1. ZnCdMgO3 in P3m1, +3% uniaxial strain along [0001]: DFT (PBE) average volume per atom 13.9 Å³/atom